With PBE0@PBE, we obtain for Al4P3As (Amm2) (-2.4% biaxial strain in the (001) plane) a theoretical lowest direct bandgap of 2.769 eV.

Calculations on SnGeO4 (C2/m) with DFT-PBEsol yield a theoretical lowest direct bandgap of 2.209 eV.

With HSE06@PBE, we obtain for an ultrathin sheet of HfZrS₂Se₂ (-1% biaxial strain in its plane) a theoretical lowest direct bandgap of 1.448 eV.

With PW91, we obtain for Sr₂HfSnO₆ (P4/mmm, #123) (at 16 GPa) a theoretical lowest direct bandgap of 3.653 eV.

Calculations on Pb₂HfTiO₆ (P4/mmm, #123) with DFT-PBE yield a theoretical lowest direct bandgap of 1.646 eV.

With DFT-PBE, we obtain for an ultrathin sheet of TiSSe a theoretical lowest direct bandgap of 0.831 eV.

With HSEsol, we obtain for ScInN2 (P4/mmm) (-0.5% uniaxial strain along [001]) a theoretical lowest direct bandgap of 2.188 eV.

Calculations on Sc₂InAlO₆ (P-6m2, #187) (at 16 GPa) with GW (G0W0 from PBE) yield a theoretical lowest direct bandgap of 5.002 eV.